| Crystal | Symmetry | Functional | Result |
|---|---|---|---|
| copper manganese tungsten telluride (Cu$_{2}$Mn$_{4}$WTe$_{8}$) | No. 111 | HSE | theoretical minimum direct band gap 1.75 eV; theoretical fundamental gap including spin–orbit effects 1.31 eV |
| FeScGeSe$_{5}$ | No. 8 | r²SCAN+rVV10 | theoretical minimum direct band gap 0.38 eV |